DFT results

According to ωB97M(2) with measured sublimation enthalpies, the reaction Rh(MeCp)(chd)(g) + 3 N2H4(g) → Rh(s) + C6H6(g) + 6 HCN(g) + 15/2 H2(g) (chd: 1,3-cyclohexadiene) (remark: the same calculation in ωB97M-V missed its lab check) has a ΔH(298 K) of reaction of 4.52 eV.
At the ωB97M-V with measured sublimation enthalpies level, the reaction W(CO)6(g) + 9/2 N2H4(g) → W(s) + 6 HCN(g) + 3/2 N2(g) + 6 H2O(g) (remark: this method missed its lab check) shows a ΔH(298 K) of reaction of -1.23 eV.